First-principles data

When a N dopant on an O site paired with a Ta dopant on a Zr site (N$_{\mathrm{O}}$–Ta$_{\mathrm{Zr}}$) in monoclinic ZrO$_2$ (charge +1, spin 1/2, on the O site with 3 Zr at a mean 2.09 Å, about C1 symmetry, nucleus: O with 1 Ta at 2.20 Å and 3 Zr at 2.20 to 2.30 Å, 2.84 Å from the atom with the most spin) is calculated with hybrid DFT (HSE06) (remark: this charge is never the stable one), the atomic p spin population ρ$_p$ (PAW sphere) is 0.018 electrons.

We ran hybrid DFT (HSE06) on an As dopant on a Ge site paired with a H interstitial (As$_{\mathrm{Ge}}$–H$_{\mathrm{i}}$) in rutile GeO$_2$ (charge +1, spin 1/2, about C1 symmetry, nucleus: O with 2 Ge at 1.87 to 1.90 Å and 1 As at 1.97 Å, 1.97 Å from the atom with the most spin) (remark: this charge is never the stable one) and found that its atomic p spin population ρ$_p$ (PAW sphere) is 0.065 electrons.

We ran hybrid DFT (HSE06) on Al on Zr's site next to F on O's site in HfZrO4 (space group Pc) (polar orthorhombic phase, Hf and Zr in alternate (001) planes, charge -1, spin 1/2, on the O site with 1 Hf and 2 Zr at a mean 2.11 Å, about C1 symmetry, nucleus: O with 2 Zr at 2.11 to 2.31 Å and 2 Hf at 2.13 to 2.18 Å, 2.31 Å from the atom with the most spin) and found that its atomic p spin population ρ$_p$ (PAW sphere) is 0.022 electrons.

When Au on Ga's site in β-Ga2O3 (space group C2/m) (charge +1, spin 1/2, on the Ga site with 6 O at a mean 2.00 Å, about C1 symmetry, nucleus: O with 3 Ga at 1.87 to 2.05 Å and 1 Au at 2.25 Å, 2.25 Å from the atom with the most spin) is calculated with hybrid DFT (HSE06), the atomic p spin population ρ$_p$ (PAW sphere) is 0.165 electrons.

When a Sc dopant on a Hf site paired with a Zr dopant on a Hf site (Sc$_{\mathrm{Hf}}$–Zr$_{\mathrm{Hf}}$) in monoclinic HfO$_2$ (charge 0, spin 1/2, about C1 symmetry, nucleus: O with 2 Hf at 2.02 to 2.11 Å and 1 Sc at 2.06 Å, 2.77 Å from the atom with the most spin) is calculated with hybrid DFT (HSE06), the atomic p spin population ρ$_p$ (PAW sphere) is 0.031 electrons.

When a Ga dopant on a Si site paired with a Ga dopant on a Si site (Ga$_{\mathrm{Si}}$–Ga$_{\mathrm{Si}}$) in alpha-quartz SiO$_2$ (charge -1, spin 1/2, about C1 symmetry, nucleus: O with 2 Ga at 1.90 to 1.92 Å, with the most spin) is calculated with hybrid DFT (HSE06), the atomic p spin population ρ$_p$ (PAW sphere) is 0.737 electrons.

When C on Al's site next to Si on Al's site in α-Al2O3 (space group R-3c) (charge +1, spin 1/2, about C3 symmetry, nucleus: O with 4 Al at 1.84 to 1.96 Å, 2.57 Å from the atom with the most spin, mean of 3 alike) is calculated with hybrid DFT (HSE06), the atomic p spin population ρ$_p$ (PAW sphere) is 0.010 electrons.

We ran hybrid DFT (HSE06) on Te on O's site in wurtzite ZnO (space group P63mc) (charge +1, spin 1/2, about C1 symmetry, nucleus: O with 4 Zn at 1.94 to 1.99 Å, 3.25 Å from the atom with the most spin) and found that its atomic p spin population ρ$_p$ (PAW sphere) is 0.034 electrons.